Relaxed structures from a DFT study of MoOCl4 adsorbed on Mo(321) precovered with 16.2 B per nm²

They can include metastable forms and reference structures, such as a clean host or a free molecule. Learned potentials proposed many of the starting structures, and made any amorphous part.

A slab (B18Cl4Mo67O), relaxed in rev-vdW-DF2 with the first 30 atoms held:
90
Lattice="9.9571 0 0 -1.9914 11.1768 0 0 0 27.5" pbc="T T F"
Mo 0 0 6
Mo 7.966 1.863 6
Mo 5.974 3.726 6
Mo 3.983 5.588 6
Mo 1.991 7.451 6
Mo 0 9.314 6
Mo 2.987 0.532 6.841
Mo 0.996 2.395 6.841
Mo 8.961 4.258 6.841
Mo 6.97 6.121 6.841
Mo 4.978 7.983 6.841
Mo 2.987 9.846 6.841
Mo 5.974 1.065 7.683
Mo 3.983 2.927 7.683
Mo 1.991 4.79 7.683
Mo 0 6.653 7.683
Mo 7.966 8.516 7.683
Mo 5.974 10.379 7.683
Mo 8.961 1.597 8.525
Mo 6.97 3.46 8.525
Mo 4.978 5.322 8.525
Mo 2.987 7.185 8.525
Mo 0.996 9.048 8.525
Mo -0.996 10.911 8.525
Mo 3.983 0.266 9.366
Mo 1.991 2.129 9.366
Mo 0 3.992 9.366
Mo 7.966 5.854 9.366
Mo 5.974 7.717 9.366
Mo 3.983 9.58 9.366
Mo 6.964 0.814 10.198
Mo 4.987 2.67 10.184
Mo 2.987 4.506 10.176
Mo 0.996 6.374 10.194
Mo -0.971 8.25 10.211
Mo 6.993 10.122 10.196
Mo -0.004 1.316 11.049
Mo 4.022 6.936 10.983
Mo 7.959 3.185 11.083
Mo 5.997 5.053 11.057
Mo 2.027 8.771 11.087
Mo 0.018 10.607 11.112
Mo 2.971 1.84 11.844
Mo 8.968 5.534 11.921
Mo 7.066 7.483 11.864
Mo 5.01 9.365 11.875
Mo 2.965 11.167 11.908
Mo 0.986 3.676 12.005
Mo 2.055 6.014 12.628
Mo 7.943 0.467 12.717
Mo 5.903 2.381 12.737
Mo 3.957 4.279 12.697
Mo 0.093 7.825 12.794
Mo 8.057 9.789 12.787
Mo 5.061 6.824 13.392
Mo 0.767 1.135 13.614
Mo 8.651 2.931 13.585
Mo 6.793 4.933 13.634
Mo 2.983 8.448 13.588
Mo 0.939 10.411 13.771
Mo 3.604 1.793 14.295
B 0.803 3.241 14.317
Mo 7.916 7.259 14.337
Mo 5.824 9.168 14.347
Mo 3.697 11.031 14.337
Mo -0.053 5.255 14.449
B 3.357 6.33 14.627
B 7.216 1.552 14.774
B 5.088 3.586 14.797
B 4.645 5.218 14.788
B 1.686 6.839 14.787
B 7.333 10.849 14.833
B 6.78 3.153 14.853
B 1.217 8.523 14.898
B -0.457 8.872 14.889
B -0.942 10.52 14.988
B 5.595 1.991 15.115
B 7.718 0.011 15.182
Mo 2.582 4.286 15.202
B 0.095 7.31 15.169
B 7.874 9.286 15.219
B 1.773 2.273 15.287
B 8.889 1.308 15.36
B 2.14 0.59 15.55
O 9.274 1.859 16.585
Cl -0.764 4.942 16.867
Mo 0.683 3.099 16.97
Cl 2.081 0.705 17.432
Cl 2.731 4.401 17.584
Cl 0.4 2.887 19.273

A slab (B18Cl4Mo67O, net moment 1.1 μB), relaxed in rev-vdW-DF2 with the first 30 atoms held:
90
Lattice="9.9571 0 0 -1.9914 11.1768 0 0 0 27.5" pbc="T T F"
Mo 0 0 6
Mo 7.966 1.863 6
Mo 5.974 3.726 6
Mo 3.983 5.588 6
Mo 1.991 7.451 6
Mo 0 9.314 6
Mo 2.987 0.532 6.841
Mo 0.996 2.395 6.841
Mo 8.961 4.258 6.841
Mo 6.97 6.121 6.841
Mo 4.978 7.983 6.841
Mo 2.987 9.846 6.841
Mo 5.974 1.065 7.683
Mo 3.983 2.927 7.683
Mo 1.991 4.79 7.683
Mo 0 6.653 7.683
Mo 7.966 8.516 7.683
Mo 5.974 10.379 7.683
Mo 8.961 1.597 8.525
Mo 6.97 3.46 8.525
Mo 4.978 5.322 8.525
Mo 2.987 7.185 8.525
Mo 0.996 9.048 8.525
Mo -0.996 10.911 8.525
Mo 3.983 0.266 9.366
Mo 1.991 2.129 9.366
Mo 0 3.992 9.366
Mo 7.966 5.854 9.366
Mo 5.974 7.717 9.366
Mo 3.983 9.58 9.366
Mo 6.966 0.813 10.184
Mo 4.986 2.664 10.208
Mo 2.99 4.493 10.175
Mo 0.998 6.374 10.182
Mo -0.973 8.263 10.214
Mo 6.99 10.134 10.214
Mo 4.023 6.934 10.973
Mo 0.005 1.319 11.068
Mo 7.957 3.177 11.084
Mo 5.995 5.058 11.06
Mo 2.023 8.778 11.082
Mo 0.015 10.633 11.123
Mo 7.062 7.488 11.841
Mo 4.972 0.005 11.918
Mo 2.975 1.83 11.882
Mo 8.955 5.555 11.87
Mo 5.006 9.369 11.868
Mo 1.016 3.646 12.022
Mo 2.049 6.016 12.584
Mo 7.947 0.482 12.743
Mo 5.892 2.388 12.745
Mo 3.958 4.271 12.702
Mo 0.086 7.857 12.759
Mo 8.072 9.759 12.819
Mo 5.076 6.825 13.376
Mo 8.629 3.038 13.61
Mo 6.781 4.908 13.626
Mo 2.992 8.456 13.579
Mo 0.724 1.151 13.677
Mo 0.952 10.396 13.766
Mo -0.033 5.307 14.319
Mo 5.847 9.153 14.33
Mo 3.537 1.899 14.434
Mo 7.912 7.243 14.38
Mo 3.638 11.059 14.366
B 0.733 3.233 14.495
B 3.366 6.356 14.581
B 7.173 1.591 14.749
B 1.708 6.882 14.68
B 8.805 1.208 14.829
B 5.123 3.633 14.819
B 4.624 5.231 14.769
B -0.451 8.869 14.834
B 1.231 8.526 14.936
B 7.326 10.806 14.867
B 5.581 2.035 15.133
Mo 2.523 4.327 15.113
B -0.921 10.524 15.131
B 7.678 0.01 15.151
B 6.847 3.245 15.226
B 2.142 0.58 15.331
B 7.9 9.27 15.279
B 0.155 7.302 15.403
B 1.618 2.211 15.655
O -0.638 6.364 16.101
Mo 0.129 4.356 16.737
Cl 7.576 3.781 16.894
Cl 0.776 2.094 17.41
Cl 2.367 4.976 17.421
Cl -0.457 5.057 18.9
